- CsPbCo₂Br₈ in R3̄, no. 148: r²SCAN θCW 18 K
- VO₂Te in C2/m, no. 12: r²SCAN θCW 174 K
- Cu₅IrCl₁₂ in C2/m, no. 12: r²SCAN θCW 37 K
- ZrTiSi in P4/nmm, no. 129: r²SCAN θCW 213 K
- Ti2FeIr2CuIn2 in P-4m2: r²SCAN θCW 73 K, largest spin-wave velocity 70 km/s
- LaMnFeO5 in Pbam: r²SCAN θCW -180 K
- TiNi₄Pt₃ in I4/mmm, no. 139: r²SCAN θCW -23 K
- V₆FeRh in Cmmm, no. 65: r²SCAN θCW -1040 K
- Fe2In2O7 in Fd-3m: r²SCAN θCW -301 K
- Rb₂LaOsO₆ in Fm3̄m, no. 225: r²SCAN θCW 84 K
- Eu2ZnP2 in Cmc21: r2SCAN+U θCW 30 K
- YbCo6Ge6 in P6/mmm: r²SCAN (remark: The state that began with all its spins parallel has moments of quite other sizes, and lies 7.1 meV per spin above this order in r2SCAN, which is far less than in the model. So its spins don't follow the model, and none of these values can be relied on) θCW -0.46 K
- Ni₂VGa in I4/mmm, no. 139: r²SCAN (remark: With all its spins parallel, the crystal lies 2.7 meV per spin above this order in r2SCAN, which is far less than in the model. So its spins don't follow the model, and none of these values can be relied on) θCW -213 K
- SrV₁₀O₁₅ in Cmce, no. 64: r²SCAN θCW -284 K
- Cr₄ZnGeC₂ in P6̄m2, no. 187: r²SCAN θCW -429 K
- Ca2NiPtO6 in C2/m: r²SCAN θCW -108 K